{"compound": "gas-phase electron-impact dissociative ionization V(SH) + e⁻ → V⁺ + SH + 2e⁻", "method": "r2SCAN-D4//ωB97X-D3(BJ)", "remark": "not checked against measurements", "thermochemical threshold at 0 K [eV]": 10.19}
{"compound": "dehydrated amorphous SiO2 with strained, exposed Si sites and 1.4 free OH/nm²", "system": "O atom (in C4H10O3P; bonded to P, and to Si of the surface) of reacted BuPO3H2 (split into C4H10O3P (on Si) and H (on O)), at a coverage of 0.69/nm²", "method": "r2SCAN ΔSCF on r2SCAN+rVV10 geometries", "remark": "not checked against measurements; one small patch, and a learned potential made the glass; the surface is metastable, as it has a lower form; other products may be lower", "core-level O 1s binding-energy shift (relative to O bonded to P in gaseous BuPO3H2) [eV]": 2.15, "initial-state part of the O 1s shift (relative to O bonded to P in gaseous BuPO3H2) [eV]": 2.88, "final-state (screening) part of the O 1s shift (relative to O bonded to P in gaseous BuPO3H2) [eV]": -0.73}